DFT results

Q: What does rev-vdW-DF2 give for bulk solid Al(C7H13N)Cl2H (C7H13N structure in SMILES: C1CN2CCC1CC2) (molecular crystal, space group P21/c, hypothetical packing copied from the Ga analogue)?
A: The mean Al-Cl bond length is 2.162 Å, the mean Al-N bond length is 1.981 Å, the shortest intermolecular H···H distance is 2.10 Å, the shortest Cl···H contact between neighbouring molecules is 2.73 Å, the shortest C···H contact between neighbouring molecules is 2.79 Å and the shortest Al···C contact between neighbouring molecules is 4.32 Å.

Q: What does rev-vdW-DF2 give for solid Al(C8H19N2)Cl2 (C8H19N2 has SMILES CN(C)CC[N-]C(C)(C)C) (crystalline molecular solid of P21 symmetry, 2 formula units per primitive unit cell)?
A: The mean Al-Cl bond length is 2.165 Å, the mean Al-N bond length is 1.898 Å, the shortest Cl···H contact between neighbouring molecules is 2.73 Å, the shortest intermolecular H···H distance is 2.22 Å and the shortest C···H contact between neighbouring molecules is 2.82 Å.